formula & system & method & isotropic surface stress f (tensile positive) [N/m] \\
\hline
B1 PbS (210) surface & outermost layer a half layer of PbS, subsurface PbS & r²SCAN+rVV10 & 0.2 \\